[HISS] unsaturated bond on a Si atom bonded to three O atoms, close to the interface of SiO2 on Si0.75Ge0.25(001) strained to match Si, 3.6 Å into the amorphous SiO2 from interface 2, total charge 0, reaction: Si• + NH3 → Si-NH2 + H (remark: one path at one site in one model; the bonds that change differ from those named; more than one step, with one saddle converged; not checked against measurements): energy of the transition state relative to the neutral dangling bond alone and NH3 in the gas = 0.18 eV
[rev-vdW-DF2] α-cristobalite SiO2(101) with 4.9 single silanols per nm², band of the O-H stretch of weakly hydrogen-bonded OH bonded to Si (the higher in wavenumber of 2 such; 2 modes per cell) at the reacting site after the step Sn-O-H* + HfCl4 → Sn-O-HfCl3* + HCl (earlier: SnCl4 binds at O-H and loses Cl as HCl, then H2O replaces the grafted group's Cl with OH, releasing HCl (three times)), 1.6 nm² cell (remark: not checked against measurements; the product may have lower forms): infrared intensity (per cell, field normal to the surface) = 23 km/mol
[DFT (PBEsol)] Ta at the Σ3 (111)[1-10] symmetric tilt grain boundary in fcc Ir, one solute atom per 0.77 nm² (remark: the same calculation in r2SCAN missed its lab check): segregation energy from a substitutional site in bulk Ir (negative if bound) (most stable site) = -0.11 eV
[HSE06 on r²SCAN geometries] anatase TiO2:Cl (I41/amd) with Cl_O on 3.12% of O sites, 1.8×10²¹ cm⁻³, neutral dopants in periodic images, cell of undoped host at r2SCAN, C_s, no SOC (remark: this method missed its lab check): calculated change in the band gap on doping (between the host-like band edges) = 0.062 eV
[PBEsol + Kubo-Greenwood] titanium disilicide (space group Fddd), random substitution of silicon by fluorine, 18% of Si sites, equivalent to 11.9 per 100 total lattice sites, no thermal vibrations, isotropic average (remark: the lattice partly rebuilt itself on relaxing): residual resistivity = 182 μΩ cm, residual resistivity per defect concentration = 15 μΩ cm per % of sites
[r²SCAN+rVV10] Al0.75Sc0.25N in the wurtzite structure with 2.08% of its cations and 2.08% of its nitrogen atoms removed to form compensating vacancies, zero pressure, single Al35Sc12N47 SQS realization, lowest switching path found with all atoms free to move independently, 48 f.u. (remark: not checked against measurements): switching barrier = 55.9 meV per formula unit
[r²SCAN+rVV10] adsorbate-free Ge(100) with tilted dimers in a p(2×2) arrangement, band of the antisymmetric Si-C stretch of CH3 bonded to Si (mixed with the rock of CH3 bonded to Si; one mode per cell) at the reacting site after the step SiMe3(NMe2) → SiMe3* + NMe2*, 1.3 nm² supercell (remark: the product may have lower forms): mean length of the stretching bonds = 1.871 Å, Cartesian force constant between the bond's two atoms (along the bond) = 14.3 eV/Å², share of the named motion in the band = 50 %
[r2SCAN meta-GGA] SiC (space group F-43m), V on Si's site at the Si core of the 30° Shockley partial, Burgers vector 1/6⟨112⟩, line along ⟨110⟩, glide plane (111), core structure: glide set, with its core atoms paired along the line, one defect per 12.3 Å of line (remark: not checked against measurements): transition level above the bulk valence band (+1/0, at the core) = 0.86 eV, transition level above the bulk valence band (+1/0, in the bulk) = 1.07 eV
[r2SCAN meta-GGA] cadmium telluride (space group F-43m), biaxial tension, ε_xx = ε_yy, σ_zz = 0, z ⊥ (100) (remark: past the first instability in r2SCAN): distance between the Cd-Te neighbours that the load stretches most (at 20% biaxial strain) = 3.011 Å, distance between the Cd-Te neighbours that the load stretches most (at 22% biaxial strain) = 3.040 Å, distance between the Cd-Te neighbours that the load stretches most (at 24% biaxial strain) = 3.069 Å, distance between the Cd-Te neighbours that the load stretches most (at 25% biaxial strain) = 3.080 Å, distance between the Cd-Te neighbours that the load stretches most (at 26% biaxial strain) = 3.090 Å
[ωB97M-V/SMD//B3LYP-D4] first transition state for Si-N bond cleavage in the silicon nitride cluster model Si(OH)3-NH2 by HF in water, 2 further explicit waters, etchant at 1 mol/L, associative path; at this point: Si-F forms: Si-N Wiberg bond order (bond to the leaving group) = 0.53, intrinsic atomic orbital charge on the central Si = 1.91 e, intrinsic atomic orbital charge on the leaving N = -0.78 e, Si-F Wiberg bond order (forming bond) = 0.12
[r2SCAN meta-GGA] H_i in amorphous InGaZnO4 generated with a cooling rate of 270 K/ps, q = +1, H attached to an O that binds In at 2.10 Å, Zn at 2.14 Å and Zn at 2.23 Å, with the second-nearest O 2.03 Å from H (remark: a learned potential made the glass; this method's wavenumbers just missed their lab check): harmonic O-H stretch wavenumber = 3553 cm-1, O-H bond length = 0.975 Å, Bader charge of H = 0.60 e
[harmonic transition-state theory on rev-vdW-DF2] the reaction SiClF3* → SiF3* + Cl* on Si-terminated ZrSi2(021) (axes c < a < b) (remark: this method missed its lab check on barriers; DFT didn't follow the whole path): log10 of the forward rate constant in s⁻¹ (200 °C) = 6.0, log10 of the forward rate constant in s⁻¹ (300 °C) = 7.0, log10 of the forward rate constant in s⁻¹ (400 °C) = 7.6, log10 of the backward rate constant in s⁻¹ (300 °C, per site at unit coverages) = -5.6, log10 of the reaction probability per collision from the gas (300 °C) = -6.9
[DD-PBE0 on HSE06 geometries] monoclinic zirconia (space group P21/c), Al_Zr–C_O center, charge +2, spin 1/2, on the O site with 3 Zr at a mean 2.09 Å, about C1 symmetry, nucleus: Zr with 6 O at 2.02 to 2.29 Å and 1 C at 2.63 Å, 2.63 Å from the atom with the most spin: quadrupole coupling eQVzz/h of ⁹¹Zr = 51.7 MHz, net spin on the atom (in its Voronoi cell) = 0.120 electrons
[harmonic transition-state theory on rev-vdW-DF2] surface reaction Al(CH3)3(ads) → Al(CH3)2(ads) + CH3(ads) on N(CH3)2-covered Mo(321) (3.6 N(CH3)2 per nm²), 1.11 nm² surface supercell (remark: this method missed its lab check on clean surfaces' barriers; the layer rearranges into a higher form than its reference, and a lower one may exist; an adsorbed state may be short-lived; it may split as it lands; may be too fast, as any rise to the separated fragments isn't counted): log10 of the forward rate constant in s⁻¹ (200 °C) = 12.5, log10 of the forward rate constant in s⁻¹ (300 °C) = 12.6, log10 of the forward rate constant in s⁻¹ (400 °C) = 12.7
[HSE06 hybrid DFT] cubic yttrium oxide (space group Ia-3), N_O–N_O center, charge -1, spin 1/2, about C2 symmetry, nucleus: O with 4 Y at 2.25 to 2.32 Å, 2.99 Å from the atom with the most spin, mean of 2 alike (remark: this charge is never the stable one): isotropic ¹⁷O hyperfine coupling a = -1.32 MHz, axial ¹⁷O hyperfine coupling b (A∥ = a + 2b) = -1.20 MHz, quadrupole coupling eQVzz/h of ¹⁷O = -0.83 MHz, field-gradient asymmetry η = 0.33, net spin on the atom (in its Voronoi cell) = 0.006 electrons, net p spin on the atom (in its PAW sphere) = 0.005 electrons
[RPBE] diffusion of the pair of substitutional S and a vacancy on Si sites along the coincidence interface of tetragonal MoSi2(110) with Si-terminated 3C-SiC(111), matched at 4:9 surface cells, rotated by 0.1°, SiC strained by -2% and -2.3% (remark: the same calculation in r2SCAN missed its lab check; an idealized interface): segregation energy from the same defect in bulk MoSi2 (negative if bound) = -1.80 eV
[r2SCAN meta-GGA] copper (space group Fm-3m), Co-S complex formed by replacing two Cu atoms with one Co and one S, 108-site cell, d_pair = 2.36 Å, site-to-site distance 2.53 Å, 4 host neighbors in common (remark: a lower filling of the d orbitals may be missing): magnetic moment of Co = 1.71 μB, magnetic moment of S = 0.00 μB
[PBEsol on HSE06 geometries] rocksalt magnesium oxide, Ag_Mg, charge +2, spin 1/2, about D4h symmetry, nucleus: Ag with 6 O at 2.02 to 2.17 Å, part of the defect and with the most spin (remark: transition-metal guests' couplings missed their lab check; the orbital term is left out, and may be large): axial ¹⁰⁷Ag hyperfine coupling b (A∥ = a + 2b) = -21.5 MHz
[r2SCAN meta-GGA] wurtzite beryllium oxide (space group P63mc), V_O, μ_tot(q = -1) = 1 μB, μ_tot(q = -2) = 0 μB (remark: one charge is never the lowest (negative U); such barriers missed their lab check, and real ones can be far lower): classical capture barrier from the configuration-coordinate curves (electron capture at charge -1) = 0.29 eV, Marcus capture barrier (electron capture at charge -1) = 0.12 eV
[optB88-vdW//rev-vdW-DF2] surface reaction of adsorbed Si3H8 with adsorbed I, giving adsorbed SiH3SiH2SiH2 and HI, on Si-terminated tetragonal MoSi2(112) carrying 5.6 pre-adsorbed I per nm², 1.24 nm² surface supercell (remark: not checked against measurements; the surface itself rearranges; the layer rearranges into a higher form than its reference, and a lower one may exist; the search may have missed a lower arrangement of the layer): reaction energy (each species adsorbed separately) = 0.56 eV
[HSE06 hybrid DFT] monoclinic HfO2 (space group P21/c), La on Hf's site next to interstitial Cu, in its lowest form at each charge (remark: the supercell may bias an open shell's anisotropy; not checked against measurements): lowest principal value of the elastic dipole (positive if it expands the crystal) (charge +1, Fermi level at the valence band top) = 21.5 eV, middle principal value of the elastic dipole (positive if it expands the crystal) (charge +1, Fermi level at the valence band top) = 24.4 eV, highest principal value of the elastic dipole (positive if it expands the crystal) (charge +1, Fermi level at the valence band top) = 35.4 eV
[PBEsol ΔSCF on HSE06 geometries] Si3N4/GaN stack with interfaces on the polar GaN faces, N atom (bonded to 4 Si at 1.85 to 2.07 Å; 3.2 Å from the defect's centre; 5.5 Å into the amorphous Si3N4 from the interface at the N face (000-1) of GaN) at an N vacancy (charge +3; 3.7 Å into the amorphous Si3N4 from the interface at the Ga face (0001) of GaN) in a stack (remark: atoms' shifts narrowly missed their lab check; one small model of the interface; includes a wider rearrangement of the stack; a bond of the stack has broken; a lower structure may be missing): core-level N 1s binding-energy shift (relative to the same atom without the defect) = 2.07 eV, initial-state part of the N 1s shift (relative to the same atom without the defect) = 2.51 eV, final-state (screening) part of the N 1s shift (relative to the same atom without the defect) = -0.44 eV
[rev-vdW-DF2] (2×1)-reconstructed Si(100) surface with each dimer atom capped by a single H, band of the umbrella of CH3 bonded to C (mixed with the wag of CH2 bonded to C and N; 7 modes per cell) at the reacting site after the step Si-H* + Hf(NEt2)4 → Si-Hf(NEt2)3* + HNEt2, 1.2 nm² supercell (remark: not checked against measurements; the product may have lower forms): infrared intensity (per cell, field normal to the surface) = 10 km/mol
[LAK on r²SCAN geometries] P6₃mc phase of InN with 1.39% of its nitrogen atoms replaced by oxygen (4.5×10²⁰ cm⁻³), periodic charge-neutral doping, pristine r2SCAN lattice constants, SOC not included (remark: the same calculation in HSE06 missed its lab check): Fermi level above the valence band edge = 1.489 eV, rise of the absorption edge = 1.246 eV, optical effective mass of the electrons = 0.328 m_e, unscreened plasma energy = 1.37 eV
[rev-vdW-DF2] CH3 on Ru(0001) precovered with C6H10 (2,3-dimethylbutadiene) at 1.3 per nm², 1.59 nm² cell, dmbd: 2,3-dimethylbutadiene: shortest bond from adsorbate C to surface Ru = 2.27 Å, C-H bond length within the adsorbate = 1.13 Å
[optB88-vdW//rev-vdW-DF2] SiCl3 adsorbed on Si-terminated Mo3Si(110) precovered with 4.4 Cl per nm², 1.35 nm² cell (remark: the same calculation in rev-vdW-DF2 missed its lab check on clean surfaces): formation energy (against HCl(g), SiH4(g) and H2(g)) = -3.99 eV, change in adsorption energy from the clean surface (positive if weaker) = -0.16 eV
[r²SCAN+rVV10] amorphous ZnSnO3, reaction Zn-O + H2O → Zn-OH + H-O of one molecule with one Zn-O bond, at one 2 Å bond picked for a low transition state, with the attacked Zn bonded to 4 O, and the leaving O to 2 Zn and 1 Sn at angles of 97° and 125° to the bond (remark: a learned potential made the glass; other bonds change too; includes a lasting rearrangement of the glass): zero-point correction to the energy of the molecule beside the bond before it reacts (relative to the free gas and the empty glass) = 0.13 eV, zero-point correction to the transition-state energy (relative to the free gas and the empty glass) = 0.06 eV, zero-point correction to the reaction energy (from the free gas and the empty glass) = 0.10 eV
[r2SCAN meta-GGA] cubic gallium antimonide, V_Sb, μ_tot(q = +1) = 0 μB, μ_tot(q = 0) = 1 μB (remark: one charge is never the lowest (negative U); such values missed their lab check): relaxation energy (charge +1, from the geometry of charge 0) = 0.32 eV, relaxation energy (charge 0, from the geometry of charge +1) = 0.31 eV
[TASK on r²SCAN geometries] 3C-SiC (F-43m) with Be on 6.25% of the Si sites (3.0×10²¹ cm⁻³), periodic array of neutral dopants, at the undoped r2SCAN lattice, site symmetry -43m, no spin-orbit coupling (remark: not checked against measurements; another form is close in energy, and other methods may prefer it; the band is ill-defined at some k-points; the mass is rough, as the band is strongly mixed): band velocity relative to the undoped band's (corrected for the array's band folding, at the Fermi surface) = 0.92
[PW6B95-D3(BJ)//ωB97X-D3(BJ)] gas-phase ligand exchange Pt(CH3)3Cp + Zn(C2H5)2 → Pt(C2H5)(CH3)2Cp + Zn(C2H5)(CH3) (remark: not checked against measurements): reaction enthalpy at 298 K = -21.7 kJ/mol
[r2SCAN meta-GGA] near-interface O vacancy with added SH, for a-SiO2 on a-InGaZnO4, at a depth of 1.3 Å in amorphous InGaZnO4 from interface 1 (remark: one site in one model; the passivant doesn't stay bonded at the defect; includes a wider rearrangement of the stack; not checked against measurements): binding energy (positive if bound) relative to a free SH radical (charge +1 before and after) = 3.82 eV
[LC-ωPBE-D3(BJ)/SMD//B3LYP-D4 with no outer waters and a literature proton hydration energy] deprotonation of [Hf(C2H4NO2)2(OH)2(H2O)] to [Hf(C2H4NO2)2(OH)3]⁻ and H⁺ in aqueous solution, ligand, in any protonation state: glycinate (remark: the same calculation in ωB97M-V/SMD missed its lab check; the method's mean absolute error on like measurements is 4.1 log units): pKa at 25 °C = 7.2